Calculated properties

Compound  System  Method  Remark  Result
hydroxylated monoclinic HfO2(-111), with 2.3 terminal OH and 2.3 bridging OH per nm²  reaction Ru(tmm)(CO)3 → Ru(tmm)(CO)2* + CO (Ru(tmm)(CO)3 = tricarbonyl(trimethylenemethane)ruthenium) at a full inhibitor layer of (dimethylamino)trimethylsilane (bound by SiMe3(NMe2) + H* → SiC3H9* + C2H7N; 3.1 per nm²), less one molecule per cell,, 1.31 nm² cell  r2SCAN+rVV10  the reference layer relaxed to a lower form  transition-state Ru–O distance (reacting atoms) 2.61 angstrom; transition-state Ru–C distance (reacting atoms) 2.73 angstrom
amorphous WO3, OH coverage 4.1 nm⁻² (native WOx model)  reaction Mo(PhEt)2 → Mo(PhEt)* + PhEt (Mo(PhEt)2 = bis(ethylbenzene)molybdenum), A = 1.46 nm² per cell  optB88-vdW//r2SCAN+rVV10  r2SCAN+rVV10 missed its lab check on barriers; a lower path may exist; an electron probably moves on adsorption; from a constrained structure, not a true saddle; its electronic state is in doubt; one patch of a glass that a learned potential made; the adsorbed molecule is an ion  surface reaction barrier starting from the adsorbed state 0.90 eV
clean copper (111) surface  reaction [C2H4S2]H* + Ru(EtCp)2 → [C2H4S2]Ru(EtCp)* + EtCpH (Ru(EtCp)2 = bis(ethylcyclopentadienyl)ruthenium) at a full inhibitor layer of 1,2-ethanedithiol (bound by ethanedithiol → C2H5S2* + ½ H2; 6.1 per nm²), less one molecule per cell,, A = 1.48 nm² per cell  rev-vdW-DF2//r2SCAN+rVV10  not checked against measurements; a higher saddle may lie on the way; an unconfirmed saddle; the reference layer relaxed to a lower form  E_TS relative to the separated reactants 0.62 eV; surface reaction barrier starting from the adsorbed state 1.37 eV
clean molybdenum (110) surface  reaction Mo(CO)6 → Mo(CO)5* + CO* at a full inhibitor layer of trimethylamine (bound by NMe3 → C3H8N* + ½ H2; 3.3 per nm²), at a gas pressure of 10 Pa, in a 1.54 nm² simulation cell  transition-state theory on r2SCAN+rVV10  not checked against measurements; from a constrained structure, not a true saddle; the rate leaves out the wait in a deeper state, so may be far too fast; the top may be a constrained point on the way into the layer; the top may be too high; with estimated vibrations  log10 of net reaction events per site per second at 150 °C, disregarding competing reactions 4.0; log10 of net reaction events per site per second at 250 °C, disregarding competing reactions 3.0; log10 of net reaction events per site per second at 350 °C, disregarding competing reactions 2.0
bare Ru(0001)  bis(ethylcyclopentadienyl)ruthenium adsorbed on a full inhibitor layer of butyl(dimethylamino)dimethylsilane (bound by SiMe2(nBu)(NMe2) → SiC8H20N* + ½ H2; 1.9 per nm²), less one molecule per cell,, 1.57 nm² cell  transition-state theory on rev-vdW-DF2//r2SCAN+rVV10  not checked against measurements; the inhibitors move aside, over an unknown barrier; with estimated vibrations  Arrhenius E_a for molecular desorption at 250 °C 0.93 eV; log10 of the first-order rate constant for molecular desorption in s⁻¹ at 150 °C 7.3; log10 of the first-order rate constant for molecular desorption in s⁻¹ at 250 °C 9.5; log10 of the first-order rate constant for molecular desorption in s⁻¹ at 350 °C 10.9
TiN(111), with a full layer of O in the places of the next N, and H on one O in three  reaction O-H* + Hf(OiPr)4 → O-Hf(OiPr)3* + iPrOH (Hf(OiPr)4 = tetraisopropoxohafnium), 1.62 nm² cell  r2SCAN+rVV10  not checked against measurements  reaction energy from the separated reactants to the adsorbed products -2.75 eV; E(separated products) − E(separated reactants) -1.45 eV; desorption energy of the gaseous by-product 1.30 eV
amorphous SiO2 with 4.1 OH/nm²  reaction O-H* + CoCp(CO)2 → O-Co(CO)2* + CpH (CoCp(CO)2 = dicarbonyl(cyclopentadienyl)cobalt) at a full inhibitor layer of bis(dimethylamino)dimethylsilane (bound by SiMe2(NMe2)2 + H* → SiC4H12N* + C2H7N; 2.1 per nm²), A = 1.45 nm² per cell  r2SCAN+rVV10  one patch of a glass that a learned potential made; the slab has a lower form  transition-state H–C distance (reacting atoms) 1.26 angstrom; transition-state Co–O distance (reacting atoms) 2.50 angstrom; transition-state O–H distance (reacting atoms) 1.37 angstrom; reacting cobalt–carbon distance at the transition state, shortest of 5 2.05 angstrom; reacting Co-C distance at the transition state, longest of 5 2.34 angstrom
product state of O-H* + MoCp2H2 → O-MoH(C5H5)2* + H2 on a-Ta2O5 at 4.7 OH nm⁻²  reaction MoH(C5H5)2* + H2 → MoH2(C5H5)* + CpH, A = 1.27 nm² per cell  HSE06-D3(BJ)//r2SCAN+rVV10  not checked against measurements; its electronic state is in doubt; one patch of a glass that a learned potential made; the precursor's own reaction is doubtful; the slab has a lower form  E(separated products) − E(separated reactants) 2.11 eV; desorption energy of the gaseous by-product 1.57 eV
β-Si3N4(0001) with 6.0 OH and 6.0 NH per nm², carrying the product of O-H* + Ru(acac)2(CO)2 → O-Ru(acac)(CO)2* + Hacac  reaction Ru(acac)(CO)2* + H2 → RuH(CO)2* + Hacac, at a gas pressure of 10 Pa, in a 1.50 nm² simulation cell  transition-state theory on rev-vdW-DF2//r2SCAN+rVV10  not checked against measurements; the precursor's own reaction is doubtful; the slab has a lower form  activation energy for reaction out of the adsorbed state from the Arrhenius equation at 250 °C 0.69 eV; log10 of the rate constant from the adsorbed state in s⁻¹ at 250 °C 6.1; common logarithm of the rate coefficient for the reverse process (per second) at 250 °C 4.3; activation energy from the local Arrhenius slope for gaseous product desorption at 250 °C 1.09 eV; lg(k_des/s⁻¹) for gaseous product desorption, T = 250 °C 7.4; log10 of the reactive sticking probability at 250 °C -7.3
clean tungsten (110) surface  MoO2Cl2 adsorbed on a full inhibitor layer of aniline (bound by aniline → C6H6N* + ½ H2; 2.7 per nm²), A = 1.48 nm² per cell  transition-state theory on r2SCAN+rVV10  not checked against measurements; with estimated vibrations  Arrhenius E_a for molecular desorption at 400 °C 2.85 eV; log10 of the desorption prefactor of the molecularly adsorbed species in s⁻¹ at 400 °C 18.0; log10 of the first-order rate constant for molecular desorption in s⁻¹ at 250 °C -9.5; log10 of the first-order rate constant for molecular desorption in s⁻¹ at 400 °C -3.3; log10 of the first-order rate constant for molecular desorption in s⁻¹ at 550 °C 0.5
amorphous Al2O3 with 7.2 OH/nm²  reaction O-[C3H9Si]* + MoO2(acac)2 → O-MoO(acac)2(O[C3H9Si])* (MoO2(acac)2 = bis(acetylacetonato)dioxomolybdenum) at a full inhibitor layer of (dimethylamino)trimethylsilane (bound by SiMe3(NMe2) + H* → SiC3H9* + C2H7N; 2.7 per nm²), less one molecule per cell,, A = 1.11 nm² per cell  ωB97M-V//r2SCAN+rVV10  not checked against measurements; an unconfirmed saddle; crowded by its periodic images; one patch of a glass that a learned potential made; the slab has a lower form  surface reaction barrier starting from the adsorbed state 2.55 eV
clean cobalt (0001) surface  dicarbonyl(cyclopentadienyl)(ethyl)ruthenium adsorbed, A = 0.84 nm² per cell  RPBE//r2SCAN+rVV10  not checked against measurements  energy change on adsorption of the intact molecule (negative if bound) 0.43 eV
amorphous TiO2 with 4.1 OH/nm²  reaction O-H* + Ru(EtCp)(dmpd) → O-Ru(EtCp)* + Hdmpd (Ru(EtCp)(dmpd) = (2,4-dimethylpentadienyl)(ethylcyclopentadienyl)ruthenium), A = 1.46 nm² per cell  r2SCAN+rVV10  not checked against measurements; one patch of a glass that a learned potential made  reaction energy from the separated reactants to the separated products, with the surface annealed 0.20 eV
Si(100)-(2×1), with one OH and one H on each dimer, and every OH on the same side of the row  reaction O-H* + MoCl5 → O-MoCl4* + HCl at a full inhibitor layer of (dimethylamino)trimethylsilane (bound by SiMe3(NMe2) + H* → SiC3H9* + C2H7N; 3.4 per nm²), less one molecule per cell,, 1.18 nm² cell  rev-vdW-DF2//r2SCAN+rVV10  not checked against measurements  reaction energy from the separated reactants to the adsorbed products -0.84 eV; E(separated products) − E(separated reactants) -0.56 eV
clean rhodium (111) surface  inhibitor layer of butanethiol (bound by BuSH → C4H9S* + ½ H2), A = 0.99 nm² per cell  RPBE//r2SCAN+rVV10  r2SCAN+rVV10 missed its lab check on layers' densities and losses; its electronic state is in doubt  maximum coverage before sites run out or added molecules gain over 2.0 eV less than the first 6.0 molecules per nm²
a-MoO3 with 4.1 OH/nm² (Mo native oxide model)  reaction O-[C3H9Si]* + Ru(EtCp)2 → O-Ru(EtCp)* + [C3H9Si]EtCp (Ru(EtCp)2 = bis(ethylcyclopentadienyl)ruthenium) at a full inhibitor layer of (dimethylamino)trimethylsilane (bound by SiMe3(NMe2) + H* → SiC3H9* + C2H7N; 2.7 per nm²), less one molecule per cell,, at a gas pressure of 10 Pa, in a 1.46 nm² simulation cell  transition-state theory on rev-vdW-DF2//r2SCAN+rVV10  not checked against measurements; a lower path may exist; a structure isn't fully relaxed; from a constrained structure, not a true saddle; its electronic state is in doubt; one patch of a glass that a learned potential made; with estimated vibrations  log10 of the rate constant from the adsorbed state in s⁻¹ at 250 °C -41.9